Simulation summary

r2SCAN meta-GGA run on Mg3Ga3Si2TaO14 [P321, no. 150] finished: electron effective mass = 0.58 m_e
DFT-LDA run on Ba2SrCaSe4 [Cmmm] (remark: doubtful) finished: electron effective mass = 0.38 m_e
r2SCAN+rVV10 run on GeInSbSe [P3m1, no. 156] (remark: doubtful) finished: electron effective mass = 0.13 m_e
r2SCAN+rVV10 run on Li4Sr3SnSiN6 [Cm] finished: electron effective mass = 0.36 m_e
TASK run on AgCu2AsS4 [I-42m, no. 121] finished: electron effective mass = 0.64 m_e
r2SCAN meta-GGA run on Cu2Ga4As2SeS3 [C2, no. 5] finished: electron effective mass = 0.09 m_e
WC run on Na4BaSb2 [R-3m, no. 166] finished: electron effective mass = 0.09 m_e
r2SCAN meta-GGA run on Na2AuH5 [I4mm, no. 107] finished: electron effective mass = 0.45 m_e